Calculated properties

According to transition-state theory on optB88-vdW//r2SCAN+rVV10, tricarbonyl(cycloheptatriene)molybdenum adsorbed on a full inhibitor layer of bis(dimethylamino)dimethylsilane (bound by SiMe2(NMe2)2 + H* → SiC4H12N* + C2H7N; 2.1 per nm²), less one molecule per cell, on OH-terminated amorphous SiO2 (4.1 OH nm⁻²) (1.45 nm² cell, gas at 10 Pa) (remark: not checked against measurements; one patch of a glass that a learned potential made; the reference layer relaxed to a lower form; the slab has a lower form; with estimated vibrations) has a log10 θeq of the intact molecule at 250 °C, neglecting reactions of -4.9.